Simulation summary

crystal	symmetry	case	theory	mean in-plane tensile surface stress [N/m]
La2SnS5	Pbam	(221) surface, ending in LaS over S	r2SCAN	0.6
(010)-oriented SnAuF6 surface	P-1, no. 2	F-terminated, with F and F beneath	r²SCAN+rVV10	0.2
(001)-oriented PtRh2Zr surface	P4/mmm, no. 123	terminated by half a plane of Rh, with ZrPt beneath	r2SCAN	1.0
(10-10)-oriented Zn6Nd2Ge3 surface	P-62m, no. 189	Ge-terminated, with Nd beneath	r2SCAN	0.0
Sc6Mg3O	R-3m	(0001) surface, ending in half a plane of O over 3 Sc	r2SCAN	0.0
(10-10)-oriented Sc3As2S surface	P-3m1, no. 164	terminated by Sc (out of ScAs), with As (out of ScAs) and ScS beneath	r2SCAN	-0.3
(010)-oriented PdBa8O2 surface	C2/m, no. 12	terminated by 2 Ba, with Ba4PdO2 beneath	r²SCAN+rVV10	0.3
(11-1)-oriented Ni6Ba8N7 surface	C2/c, no. 15	terminated by half a plane of Ba, with BaNi and N beneath	r2SCAN	0.5
(001)-oriented beta-V2O5P surface	I4_1/amd, no. 141	terminated by half a plane of V, with 2 O beneath	r2SCAN	-0.4
(111)-oriented SnMnCo2 surface	Fm-3m, no. 225	terminated by half a plane of Mn, with Co beneath	r2SCAN	-0.7
CaPtIn2	Cmcm	(001) surface, ending in In over CaPt	r2SCAN	1.0
(001)-oriented GaCu2F6 surface	Pnnm, no. 58	Cu-terminated, with 2 F beneath	r2SCAN	-0.6